compound & symmetry & theory & result \\
\hline
Ti2CoAg & P4/mmm & DFT (r2SCAN) & interband imaginary permittivity ε″ at 0.5 eV 80; interband imaginary permittivity ε″ at 0.75 eV 48; interband imaginary permittivity ε″ at 1 eV 26; interband imaginary permittivity ε″ at 1.25 eV 20; interband imaginary permittivity ε″ at 1.5 eV 18; interband imaginary permittivity ε″ at 2 eV 16 \\
Rh$_5$CoNb$_4$ & P-1 & DFT (r2SCAN) & V/N 15.0 Å³/atom \\